Be2Ti4C5(0001) surface (P-3m1)
functional: r²SCAN
specific surface energy: 1.88 J m⁻²

ordered K0.5Na0.5SbSe2(10-2) surface (P1)
functional: r²SCAN+rVV10
specific surface energy: 0.25 J m⁻²

ordered Ge0.25Si0.75(114) surface (I-42d)
functional: r²SCAN
remark: may be polar
specific surface energy: 1.50 J m⁻²

ordered Cs1.5Rb0.5Te1.5S1.5(1-11) surface (P1)
functional: r²SCAN+rVV10
specific surface energy: 0.25 J m⁻²

CeBa6O8(100) surface (Fm-3m)
functional: r²SCAN
specific surface energy: 0.46 J m⁻²

Nb7Zr(210) surface (P4/mmm)
functional: r²SCAN
specific surface energy: 2.18 J m⁻²

ZnNiHoSi2(110) surface (I-4m2), spin-unpolarized
functional: r²SCAN
specific surface energy: 1.68 J m⁻²

PtRh(01-15) surface (R-3m)
functional: r²SCAN
specific surface energy: 2.22 J m⁻²

Pt4Ge3Sb2Te3(11-20) surface (R3)
functional: r²SCAN+rVV10
remark: may be polar
specific surface energy: 1.30 J m⁻²

Na4Cl(0001) surface (R-3m)
functional: r²SCAN
specific surface energy: 0.24 J m⁻²

Si5C2N4 (P63cm), (11-20) surface
functional: r²SCAN
specific surface energy: 3.08 J m⁻²

ordered BeSiAs1.5P0.5(110) surface (C2)
functional: r²SCAN
specific surface energy: 1.13 J m⁻²

CrLaO3(100) surface (Pnma)
functional: r²SCAN
specific surface energy: 1.57 J m⁻²

Ga3Rh(110) surface (Cmcm)
functional: r²SCAN
specific surface energy: 1.04 J m⁻²

Nb2AlGdO6(113) surface (C2/m)
functional: r²SCAN
specific surface energy: 1.70 J m⁻²

BiAsTe3(01-18) surface (R3m)
functional: r²SCAN+rVV10
specific surface energy: 0.33 J m⁻²

ZnGe3As2 (I-4m2), (103) surface
functional: r²SCAN
specific surface energy: 0.87 J m⁻²

ThRa6O8(111) surface (Fm-3m)
functional: r²SCAN
specific surface energy: 0.61 J m⁻²

NiNaIO6(0001) surface (P312), spin-unpolarized
functional: r²SCAN+U
remark: may be polar
specific surface energy: 0.91 J m⁻²

Rh3AlBi2 (P-62m), (21-31) surface
functional: r²SCAN+rVV10
specific surface energy: 1.01 J m⁻²

IrBO3(11-23) surface (R-3c)
functional: r²SCAN
specific surface energy: 2.03 J m⁻²

Al3Re5(001) surface (P4/nmm)
functional: r²SCAN
specific surface energy: 1.76 J m⁻²

Mo4Nb3(10-11) surface (R-3m)
functional: r²SCAN
specific surface energy: 3.12 J m⁻²

Ga4Al5BiSb6As2 (P1), (100) surface
functional: r²SCAN
specific surface energy: 0.59 J m⁻²

orthorhombic SnSe(111) surface (Pnma)
functional: r²SCAN+rVV10
specific surface energy: 0.41 J m⁻²

YTc2 (P63/mmc), (10-12) surface
functional: r²SCAN
specific surface energy: 1.98 J m⁻²

AuAgTl2Ge2Te6(110) surface (C2/c)
functional: r²SCAN
specific surface energy: 0.15 J m⁻²

Gd2Sn2O7 (Fd-3m), (210) surface
functional: r²SCAN
specific surface energy: 1.92 J m⁻²

ordered Hf0.5Zr0.5Os(331) surface (Fm-3m)
functional: r²SCAN
specific surface energy: 2.89 J m⁻²

cubic Mg3N2(111) surface
functional: r²SCAN
specific surface energy: 1.24 J m⁻²

SnGa5KP6(11-20) surface (P3m1)
functional: r²SCAN
specific surface energy: 0.86 J m⁻²

InZnCsAs2(001) surface (I-4m2)
functional: r²SCAN+rVV10
specific surface energy: 0.37 J m⁻²